Calculated properties

PBEsol run on TiW [Cmmm], (100) surface plane, 9.4 Å film finished: average nearest-neighbor distance = 2.649 angstrom, geometric slab thickness excluding atomic radii = 7.745 angstrom, shortest interatomic distance = 2.584 angstrom
PBEsol run on MgZn3O4 [Imm2], (100) surface plane, 5.2 Å film finished: average nearest-neighbor distance = 1.934 angstrom, geometric slab thickness excluding atomic radii = 3.526 angstrom, shortest interatomic distance = 1.882 angstrom
PBEsol run on TaNbAl6 [C2/m], (010) surface, 9.6 Å film finished: average nearest-neighbor distance = 2.688 angstrom, geometric slab thickness excluding atomic radii = 7.702 angstrom, shortest interatomic distance = 2.643 angstrom
PBEsol run on LuYNi2In [Amm2], (010) surface plane, 7.7 Å film finished: average nearest-neighbor distance = 2.561 angstrom, geometric slab thickness excluding atomic radii = 5.887 angstrom, shortest interatomic distance = 2.392 angstrom
r2SCAN run on MgCdZn2O4 [Amm2], (010) surface plane, 7.9 Å film finished: average nearest-neighbor distance = 1.910 angstrom, geometric slab thickness excluding atomic radii = 6.915 angstrom, shortest interatomic distance = 1.867 angstrom
r2SCAN+D3(BJ) run on NbW2S6 [Cm], 2D form, 2 layers finished: average nearest-neighbor distance = 2.410 angstrom, vertical height h between the lowest and highest atoms = 9.193 angstrom, average layer-to-layer distance = 6.064 angstrom
PBE run on Hf3N2 [R3m], (11-20) surface plane, 8.0 Å film finished: average nearest-neighbor distance = 2.135 angstrom, geometric slab thickness excluding atomic radii = 6.450 angstrom, shortest interatomic distance = 2.019 angstrom
PBE run on Mg2Zn [C2/c], (001) surface, 5.0 Å film finished: average nearest-neighbor distance = 2.938 angstrom, geometric slab thickness excluding atomic radii = 2.651 angstrom, shortest interatomic distance = 2.900 angstrom
rev-vdW-DF2 run on SnGeBi4Te8 [C2/m], sheet, 1 layer finished: average nearest-neighbor distance = 3.057 angstrom, vertical height h between the lowest and highest atoms = 11.22 angstrom, unit-cell edge length a = 4.374 angstrom, b-axis lattice constant = 7.590 angstrom
PBE+D3(BJ) run on CdCl2 (cadmium dichloride) [R-3m], 2D form, 3 layers finished: average nearest-neighbor distance = 2.656 angstrom, vertical height h between the lowest and highest atoms = 14.67 angstrom, average layer-to-layer distance = 5.879 angstrom
PBE run on rock-salt CaSe [Fm-3m], (001) surface, 8.9 Å film finished: average nearest-neighbor distance = 2.936 angstrom, geometric slab thickness excluding atomic radii = 6.044 angstrom, shortest interatomic distance = 2.892 angstrom
LDA run on GeSc2SeTe3 [Imm2], (010) surface, 5.7 Å film finished: average nearest-neighbor distance = 2.671 angstrom, geometric slab thickness excluding atomic radii = 3.542 angstrom, shortest interatomic distance = 2.553 angstrom